First-principles data

- W2VReS8 [Imm2]: r2SCAN+D3(BJ) hole mass (harmonic mean over directions) 0.769 m_e
- MgBeSn2As4 [I-4]: DFT (PBEsol) hole mass (harmonic mean over directions) 0.121 m_e, shear modulus (Hill average) 29.32 GPa, Young's modulus (Hill average) 75.35 GPa, elastic constant C11 81.32 GPa, elastic constant C12 46.25 GPa
- YbLuO2Cl2 [P2/m]: r2SCAN+D3(BJ) hole mass (harmonic mean over directions) 1.911 m_e, energy of mixing from YbOCl and LuOCl in the R-3m structure -0.258 meV/atom
- InAl2As3 [Pmn21]: PBEsol+D3 hole mass (harmonic mean over directions) 0.344 m_e
- Rb2PdSSe [Imm2]: mBEEF (remark: doubtful) hole mass (harmonic mean over directions) 1.335 m_e
- Al4GaN3As2 [P1]: DFT (LDA) (remark: doubtful) hole mass (harmonic mean over directions) 1.485 m_e
- Ga6Al2P4SbAs3 [Cm]: DFT (PBEsol) hole mass (harmonic mean over directions) 0.171 m_e, energy of mixing from Ga3AlP2Sb2 and Ga3AlP2As2 in the Pm structure 11.20 meV/atom
- SrCaGe [P4/nmm]: DFT (PBEsol) hole mass (harmonic mean over directions) 0.282 m_e, shear modulus (Hill average) 19.62 GPa, Young's modulus (Hill average) 49.17 GPa, elastic constant C11 65.95 GPa, elastic constant C12 3.80 GPa
- ordered GaP0.2As0.8 [Imm2]: DFT (PBEsol) hole mass (harmonic mean over directions) 0.109 m_e, shear modulus (Hill average) 45.16 GPa, Young's modulus (Hill average) 112.1 GPa, Poisson's ratio (Hill average) 0.241, Vickers hardness (empirical estimate) 6.819 GPa
- Ga6Te2Se3S [Cm], sheet, 1 layer: r2SCAN+D3(BJ) hole mass (harmonic mean over directions) 0.502 m_e
- SrCaTa2N2O4 [Pm]: DFT (r2SCAN) (remark: doubtful) hole mass (harmonic mean over directions) 0.796 m_e
- SrCaCd2P3 [Cm]: DFT (PBEsol) hole mass (harmonic mean over directions) 0.316 m_e, energy of mixing from Sr2Cd2P3 and Ca2Cd2P3 in the C2/m structure 6.776 meV/atom
- Ag2InGaSeTe3 [P1]: MS0 hole mass (harmonic mean over directions) 0.120 m_e, energy of mixing from Ag2Ga2SeTe3 and Ag2In2SeTe3 in the C2 structure 1.869 meV/atom
- Bi4S5Se [C2/m]: PBEsol+D3 hole mass (harmonic mean over directions) 0.861 m_e
- AuN2Te [P-1]: OFR2 (remark: doubtful) hole mass (harmonic mean over directions) 2.034 m_e
- Rb2PoBr6 [Fm-3m]: DFT (r2SCAN) hole mass (harmonic mean over directions) 1.833 m_e